## Cu3Au3As2 [Fmmm, no. 69]
PBEsol results
mean atomic volume: 26 Å³/atom

## MoNiSi2 [P4/nmm, no. 129]
r2SCAN+SOC results
mean atomic volume: 13 Å³/atom

## BaAl2S4 [I422]
HSE06 results
remark: without LO-TO splitting
maximum zone-center phonon frequency (no LO-TO splitting): 519 1/cm

## Pb3ZnSe4 [I-42m]
r2SCAN results
remark: doubtful
average electron effective mass: 0.58 m₀